cesium rubidium silver antimonide (CsRbAgSb) [P21/m] | DFT-PBEsol (remark: doubtful) | electron band mass: 0.42 m_0
SrCuPtGe2 [I-4m2] | PET-OMat-S (machine-learned potential) | cell volume per atom: 19.8 Å3/atom